First-principles data

With DD-PBE0 on HSE06 geometries, we obtain for Ba on Hf's site next to interstitial Li in monoclinic HfO2 (space group P21/c) (charge 0, spin 1/2, about C1 symmetry, nucleus: Hf with 7 O at 2.00 to 2.35 Å, 2.13 Å from the atom with the most spin) (remark: this charge is never the stable one; the isotropic part lacks core polarization) a Hf-177 isotropic HFCC of -12.7 MHz and an axial part (A∥ − A_iso)/2 of the ¹⁷⁷Hf hyperfine tensor of 0.58 MHz.